Computed values

At the r²SCAN+rVV10 level, Na2H2P2O7·6H2O (C2/c) shows an elastic constant (C11) of 58.2 GPa, an elastic constant (C12) of 18.4 GPa, an elastic constant (C13) of 23.5 GPa, an elastic constant (C22) of 58.9 GPa, an elastic constant (C23) of 17.1 GPa and an elastic constant (C33) of 46.1 GPa.
At the DFT (r2SCAN) level, CaMgGe (Pnma) shows an elastic constant (C11) of 113 GPa, an elastic constant (C12) of 18.2 GPa, an elastic constant (C13) of 20.6 GPa, an elastic constant (C22) of 117 GPa, an elastic constant (C23) of 33.6 GPa and an elastic constant (C33) of 89.8 GPa.
At the DFT (r2SCAN) level, Mg2Pd6BP (P-1) shows an elastic constant (C44) of 42.4 GPa, an elastic constant (C55) of 27.2 GPa, an elastic constant (C66) of 28.0 GPa, an elastic constant (C14) of -21.9 GPa, an elastic constant (C15) of -3.5 GPa and an elastic constant (C16) of -12.8 GPa.
At the DFT (r2SCAN) level, KBa2P5O15 (Pc) shows an elastic constant (C11) of 72.5 GPa, an elastic constant (C12) of 25.8 GPa, an elastic constant (C13) of 34.8 GPa, an elastic constant (C22) of 65.4 GPa, an elastic constant (C23) of 31.6 GPa and an elastic constant (C33) of 58.4 GPa.
At the DFT (r2SCAN) level, Sc2RhPdGa4 (Amm2) shows an elastic constant (C11) of 149 GPa, an elastic constant (C12) of 108 GPa, an elastic constant (C13) of 89.7 GPa, an elastic constant (C22) of 199 GPa, an elastic constant (C23) of 86.8 GPa and an elastic constant (C33) of 188 GPa.
At the DFT (r2SCAN) level, gamma-orthorhombic B shows an elastic constant (C11) of 638 GPa, an elastic constant (C12) of 77.2 GPa, an elastic constant (C13) of 35.6 GPa, an elastic constant (C22) of 567 GPa, an elastic constant (C23) of 80.3 GPa and an elastic constant (C33) of 470 GPa.
According to r²SCAN+rVV10, C6H12ClCuNO5 (Cc) has an elastic constant (C46) of -6.8 GPa.
At the DFT (r2SCAN) level, Sr2LaF8 (Immm) shows an elastic constant (C11) of 160 GPa, an elastic constant (C12) of 57.5 GPa, an elastic constant (C13) of 35.6 GPa, an elastic constant (C22) of 111 GPa, an elastic constant (C23) of 42.9 GPa and an elastic constant (C33) of 133 GPa.
According to r²SCAN+U, RbNa7Co2O6 (C2/m) has an elastic constant (C11) of 78.2 GPa, an elastic constant (C12) of 38.9 GPa, an elastic constant (C13) of 32.3 GPa, an elastic constant (C22) of 92.2 GPa, an elastic constant (C23) of 24.6 GPa and an elastic constant (C33) of 98.9 GPa.
At the DFT (r2SCAN) level, CuZnAuF6 (C2/c) shows an elastic constant (C44) of 30.2 GPa, an elastic constant (C55) of 20.6 GPa, an elastic constant (C66) of 14.7 GPa, an elastic constant (C15) of 3.0 GPa, an elastic constant (C25) of 17.6 GPa and an elastic constant (C35) of 16.0 GPa.
According to r²SCAN+rVV10, C12H32O22Yb2 (P-1) has an elastic constant (C44) of 11.3 GPa, an elastic constant (C55) of 19.8 GPa, an elastic constant (C66) of 13.7 GPa, an elastic constant (C14) of 1.5 GPa, an elastic constant (C15) of 1.9 GPa and an elastic constant (C16) of 5.5 GPa.
At the DFT (r2SCAN) level, Mg6GaSn2 (Immm) shows an elastic constant (C11) of 87.4 GPa, an elastic constant (C12) of 29.2 GPa, an elastic constant (C13) of 19.9 GPa, an elastic constant (C22) of 81.2 GPa, an elastic constant (C23) of 28.2 GPa and an elastic constant (C33) of 87.7 GPa.